* RbNaInI3 in P21/m: r2SCAN+rVV10 band centre from the valence band top (filled shells, I 5p) -1.80 eV
* K3TlBi2Se6 in C2/m: r2SCAN+rVV10 band centre from the valence band top (filled shells, Bi 6s) -9.65 eV, electrons per atom (filled shells, Bi 6p) 2.2, electrons per atom (filled shells, Se 4p) 4.8, band centre from the valence band top (filled shells, Se 4p) -1.50 eV
* Cs3Ca2PaTe6 in C2/m: r2SCAN+rVV10 band centre from the valence band top (filled shells, Te 5s) -9.59 eV, electrons per atom (filled shells, Te 5p) 4.9, band centre from the valence band top (filled shells, Te 5p) -1.04 eV
* CsSrUBr6 in P-31c: r2SCAN+U band centre from the valence band top (filled shells, Br 4p) -3.25 eV
* Al3Te3I in Pnma: r2SCAN+rVV10 band centre from the valence band top (filled shells, I 5p) -1.85 eV
* Tl2(SeH)I in P21/m: r2SCAN+rVV10 band centre from the valence band top (filled shells, Se 4p) -2.38 eV, electrons per atom (filled shells, I 5p) 5.3, band centre from the valence band top (filled shells, I 5p) -1.70 eV
* Pd3As2S8 in P-3m1: r2SCAN+rVV10 band centre from the valence band top (filled shells, S 3p) -2.94 eV
* CsLaCuCl5 in C2/c: r2SCAN+rVV10 band centre from the valence band top (filled shells, Cu 3d) -0.34 eV, electrons per atom (filled shells, Cl 3p) 5.5, band centre from the valence band top (filled shells, Cl 3p) -3.69 eV
* Cu2MgGeTe4 in I-42m: r2SCAN+rVV10 band centre from the valence band top (filled shells, Te 5s) -11.66 eV, electrons per atom (filled shells, Te 5p) 4.6, band centre from the valence band top (filled shells, Te 5p) -3.19 eV
* vacancy-ordered double perovskite Rb2TeBr6: r2SCAN+rVV10 band centre from the valence band top (filled shells, Br 4p) -1.78 eV
* BaCuPuS3 in Cmcm: r2SCAN band centre from the valence band top (filled shells, Pu 5f) -0.89 eV, electrons per atom (filled shells, S 3p) 4.9, band centre from the valence band top (filled shells, S 3p) -3.63 eV
* KTlBeCl4 in P21/m: r2SCAN+rVV10 band centre from the valence band top (filled shells, Cl 3p) -1.55 eV
* K2CuNbS4 in Fddd: r2SCAN+rVV10 band centre from the valence band top (filled shells, S 3p) -2.38 eV
* CsErNb6Br18 in P-31c: r2SCAN+rVV10 band centre from the valence band top (filled shells, Br 4p) -3.77 eV
* K4GeBr6 in P4/mnc: r2SCAN+rVV10 band centre from the valence band top (filled shells, Br 4p) -2.10 eV
* GaAtBr in P1: r2SCAN+rVV10 band centre from the valence band top (filled shells, Br 4p) -2.54 eV
* defect chalcopyrite HgIn2Te4 in I-4: r2SCAN+rVV10 band centre from the valence band top (filled shells, Te 5s) -10.84 eV, electrons per atom (filled shells, Te 5p) 4.4, band centre from the valence band top (filled shells, Te 5p) -2.23 eV
* Cs3Tl3PbCl8 in R-3m: r2SCAN+rVV10 band centre from the valence band top (filled shells, Pb 6s) -5.69 eV, electrons per atom (filled shells, Pb 6p) 1.3, electrons per atom (filled shells, Cl 3p) 5.6, band centre from the valence band top (filled shells, Cl 3p) -1.43 eV
* CsTbCdTe3 in Cmcm: r2SCAN+rVV10 band centre from the valence band top (filled shells, Te 5s) -10.48 eV, electrons per atom (filled shells, Te 5p) 4.9, band centre from the valence band top (filled shells, Te 5p) -1.80 eV
* BaYCuS3 in P21/m: r2SCAN band centre from the valence band top (filled shells, S 3p) -3.12 eV
* Cu2CdSiSeS3 in Cm: r2SCAN band centre from the valence band top (filled shells, Se 4p) -3.52 eV, electrons per atom (filled shells, S 3p) 4.9, band centre from the valence band top (filled shells, S 3p) -4.16 eV
* Rb2Ce2Te5 in Cmce: r2SCAN+rVV10 band centre from the valence band top (filled shells, Te 5s) -10.33 eV, electrons per atom (filled shells, Te 5p) 4.5, band centre from the valence band top (filled shells, Te 5p) -1.93 eV
* Cs3InBi2 in Ibam: r2SCAN+rVV10 band centre from the valence band top (filled shells, Bi 6s) -9.85 eV, electrons per atom (filled shells, Bi 6p) 4.1, band centre from the valence band top (filled shells, Bi 6p) -1.00 eV
* RaGdCuS3 in Cmcm: r2SCAN band centre from the valence band top (filled shells, S 3p) -2.69 eV